DFT results

1. pristine p(2×2)-reconstructed Si(100) with buckled dimers, surface Si atom (bonded to 3 Si, and to In of the adsorbate; 0.3 Å below the adsorbate-free surface's top heavy atom; one of 2 alike) beside reacted InMe3 (split into CH3In (on Si) and 2 × CH3 (on Si)), coverage 0.85 × 10¹⁴ cm⁻²: r2SCAN+rVV10 (remark: other products may be lower) length of the shortest silicon–silicon bond 2.37 Å, Si-Si bond length (max) 2.41 Å, r(Si_surf–In_ads) 2.65 Å